DFT results

bare Cu(111), reaction Ru(EtCp)2 → Ru(EtCp)* + EtCp* (Ru(EtCp)2 = bis(ethylcyclopentadienyl)ruthenium) at a full inhibitor layer of 1-hexyne (bound by BuCCH → C6H9* + ½ H2; 6.1 per nm²), 1.48 nm² cell; r2SCAN+rVV10 (remark: not checked against measurements; a structure isn't fully relaxed; a surface atom is drawn up, over an unknown barrier; from a constrained structure, not a true saddle; its electronic state is in doubt); energy of the transition state with respect to the separated reactants 5.82 eV; barrier height measured from the adsorbed state 6.23 eV; shift of the transition-state energy by the inhibitor, inhibited less uninhibited surface, each at its best site 5.95 eV
α-PbO2-type (TiO2)_16 cell with 1 × Mg_Ti and 1 × V_O, lowest arrangement found, stress-free; PBEsol (remark: the same calculation in r2SCAN+rVV10 missed its lab check; these methods wrongly put other TiO2 phases below rutile; the α-PbO2-type cell's phonons weren't tested); energy with the rutile phase taken as zero 7.0 meV per formula unit
(10-10) facet of LaCl3, reaction La* + Cl* + CH4(g) → La(CH3)* + HCl(g) at a top La atom (originally bonded to 8 Cl), 1.96 nm² cell; HSE06-D3(BJ)//r2SCAN+rVV10 (remark: not checked against measurements); energy of reaction for ligand uptake 2.95 eV
o-HfO2 [Pca2_1], H–Si defect pair (H_i–Si_Hf), charge -1, C1 symmetry, local vibrational mode: the 3rd highest of 6, a bend or wag of H across its bond to Si; r2SCAN; kinetic energy distribution (KED) fraction for the H atom in the defect 0.55; squared amplitude of the normalised mass-weighted eigenvector on one O atom at a distance of 1.64 Å from the defect Si 0.32; kinetic energy distribution (KED) fraction for the Si atom in the defect 0.07
amorphous InGaZnO4 of low density (5.24 g/cm³), Ga atom (with a share of the trapped electrons; neighbours O at 1.93, 2.02 and 2.05 Å; nearest metal Zn at 2.47 Å; 1.67 Å from the defect) at an O vacancy holding one H (charge -1; as H on metal; the missing O was bonded to 2 Ga and 1 Zn; nearest metals Zn at 1.5 Å, Ga at 1.7 Å, Ga at 2.1 Å, In at 3.3 Å and In at 3.8 Å); HSE06 ΔSCF on r2SCAN geometries (remark: not checked against measurements; a learned potential made the glass; metals trap two of the electrons, and in HSE06 such forms are almost never as stable as charge +1; without the cell's charged background, about 0.2 eV higher per unit of positive charge); Ga 2p XPS binding energy shift vs. the mean over Ga atoms in the defect-free film -0.55 eV
bare TiN(100), reaction OctSH → C8H17S* + H* (by S-H scission, with the H going to the surface's N; OctSH = 1-octanethiol), 1.78 nm² cell; RPBE//r2SCAN+rVV10 (remark: r2SCAN+rVV10 missed its lab check on barriers); barrier height measured from the adsorbed state 0.35 eV; energy of the transition state with respect to the separated reactants 0.82 eV
α-cristobalite SiO2(101) with a single-silanol density of 4.9 nm⁻², band of the O-H stretch of OH bonded to Si (2 modes per cell) at the reacting site before the step O-H* + SiH2I2 → O-SiH2I* + HI, 1.6 nm² cell; PBEsol (remark: not checked against measurements); out-of-plane IR intensity per cell 3.4 km/mol
diamond cubic Si [Fd-3m], B on Si's site next to interstitial Ni, net spin 1 μB at charge 0 and 0 μB at charge -1; r2SCAN (remark: one vibration describes it poorly; from an extrapolated curve; such values missed their lab check); S (q = 0, from the q = -1 geometry) 13
β-Si3N4(0001) surface terminated with 6.0 OH nm⁻² and 6.0 NH nm⁻², tetrakis(dimethylamido)hafnium adsorbed on a full inhibitor layer of (dimethylamino)trimethylsilane (bound by SiMe3(NMe2) + H* → SiC3H9* + C2H7N; 2.0 per nm²), less one molecule per cell,, 1.50 nm² cell; r2SCAN+rVV10 (remark: the slab has a lower form); shortest nitrogen–hydrogen distance, from the molecule to the surface 1.61 Å; shortest hafnium–oxygen distance, from the molecule to the surface 2.31 Å; height of the precursor Hf atom above the topmost heavy atom of the undisturbed layer 0.0 Å; Bader charge of the adsorbate 0.10 e
aqueous wet-etch step in which water breaks the Si-F bond of the post-halogen-etch silicon model cluster SiH2(SiH3)-F, 3 further explicit waters, in pure water, associative path; r2SCAN-D4/SMD//B3LYP-D4 (remark: this method missed its lab check; no saddle was found, so a constrained structure stands in for it); Gibbs free energy of the first transition state (Si-O bond formation) relative to the separated reactants at 25 °C 24.1 kJ mol⁻¹
Si(OEt)4 adsorbed on bare bixbyite In2O3(111), coverage 0.56 per nm², intact; r2SCAN+rVV10; net charge of the adsorbed species by Bader partitioning 0.13 e; adsorbate-induced shift of the vacuum level -0.66 eV
adlayer of NO on the Al-terminated (110) surface of Al3Ti, 1.4 nm² cell; r2SCAN+rVV10//rev-vdW-DF2 (remark: not checked against measurements; the surface itself rearranges); E_ads per adsorbate at 4.3 nm⁻² (average, negative = bound) -2.89 eV
HfZrO4 [Pc], Cu migration by the interstitial mechanism, an ordered alloy, path: the lowest for long-range travel along one line, charge +2; r2SCAN (remark: a rival form or path lies close; the supercell may bias an open shell's anisotropy; not checked against measurements); migration energy Em at ΔV/V0 = -1.5% (hydrostatic) 1.976 eV; migration energy Em at ΔV/V0 = +1.5% (hydrostatic) 1.875 eV; migration energy at -2% biaxial strain in the (001) plane 2.025 eV; migration energy at +2% biaxial strain in the (001) plane 1.868 eV; hopping barrier at ε = -1% under uniaxial stress σ ∥ [100] 1.944 eV; hopping barrier at ε = +1% under uniaxial stress σ ∥ [100] 1.903 eV
hydroxylated m-ZrO2(-111) at a bridging OH coverage of 4.5 nm⁻², Cl atom (bonded to Mo, and to Zr of the surface; accepting an H bond from O) of intact adsorbed MoO2Cl2, coverage 0.75 per nm²; r2SCAN+rVV10 (remark: a bond of the surface opens); chlorine–molybdenum bond length 2.57 Å; bond length between adsorbate Cl and surface Zr 2.89 Å; r(H···A) as hydrogen-bond acceptor from O–H 2.45 Å; vertical offset Δz from the highest non-H atom of the pre-adsorption surface 1.2 Å
Mo [Im-3m], substitutional Ag atom; RPBE + defect scattering theory; specific residual resistivity (dilute limit) 6.08 μΩ cm per at.%
atomistic model 2 of the all-amorphous SiO2-on-InGaZnO4 stack, Si atom (bonded to 1 H at 1.47 Å and 3 O at 1.61 to 1.64 Å; bonded to the added H; 3.4 Å into the amorphous SiO2 from the interface) at an O vacancy with added H (charge +1; 2.8 Å into the amorphous SiO2 from the interface) in a stack; HSE06 ΔSCF (remark: atoms' shifts narrowly missed their lab check; one small model of the interface; atoms move off their sites; the frozen core made Si's shifts 12% too large in test molecules); ΔEB(Si 2p) referenced to the average line position inside the a-SiO2 layer without the defect -0.15 eV